Simulation summary

At the DFT (r2SCAN) level, Cl substituting for P in Sc2HfP2 (P4/mbm) (1 in 16) shows a substitutional energy of 1.2 eV.
According to DFT (PBEsol), Fe substituting for Ni (next to 5 Co, 4 Ni and 3 Pd) in Co4Pd3Ni3 (Cm) (1 in 9) has a substitutional energy of -0.2 eV.
According to DFT (PBEsol), As substituting for Sb in AgSbO3 (C2/m) (1 in 6) has a substitutional energy of 0.6 eV.
At the hybrid DFT (HSE06) level, titanium-site tantalum in tetragonal TiV5Sn2 (P-4m2, #115) (1/4 substitution) (remark: doubtful: the cells may differ in a second way, such as a distortion that only some of them made, so their differences needn't come from the stated change) shows a substitutional energy of 0.1 eV.
At the PET-OMat-S (machine-learned potential) level, As substituting for V in VCo3 (Pm-3m) (1 in 8) shows a substitutional energy of 0.6 eV.
At the PET-MAD-S 1.6 (machine-learned potential) level, Al substituting for Zn (site 2 of 2) in MgZnO2 (C222) (1 in 12) shows a substitutional energy of -3.7 eV.
According to DFT (PBEsol), indium-site aluminum (site 1 of 3) in monoclinic ordered In0.6Ga0.4P (Cm, #8) (1/9 substitution) has a substitutional energy of -0.8 eV.
At the r2SCAN+D3(BJ) level, bismuth-site rhenium in trirutile MgBi2O6 (1/8 substitution) shows a substitutional energy of -3.6 eV.
At the SevenNet-l3i5 (machine-learned potential) level, Hg substituting for Ga (site 2 of 2) in beta-Ga2Se3 (Cc) (1 in 20) shows a substitutional energy of 1.4 eV.
According to hybrid DFT (HSE06), Co substituting for Ni in ZrNiB4 (Cmmm) (1 in 4) has a substitutional energy of -0.1 eV.
According to vdW-DF-cx, arsenic-site selenium (next to 2 Al and 2 B) in tetragonal AlBAs2 (P-4m2, #115) (1/16 substitution) (remark: doubtful: it includes the strain energy of another functional's geometry) has a substitutional energy of 0.6 eV.
At the hybrid DFT (HSE06) level, Na substituting for Sr in SrHg3 (P63/mmc) (1 in 6) (remark: doubtful: it includes the strain energy of another functional's geometry) shows a substitutional energy of 0.9 eV.